silicon carbodiimide nitride in Aea2, lead substitutional on carbon by DD-RSH-CAM => distance from the Pb atom to its nearest neighbour, N (charge -2) 2.02 Å, displacement of the Pb atom from the lattice site (charge -2) 0.84 Å, distance from the Pb atom to its nearest neighbour, N (charge -3) 2.04 Å, displacement of the Pb atom from the lattice site (charge -3) 0.97 Å, distance from the Pb atom to its nearest neighbour, N (charge -4) 2.07 Å, displacement of the Pb atom from the lattice site (charge -4) 1.04 Å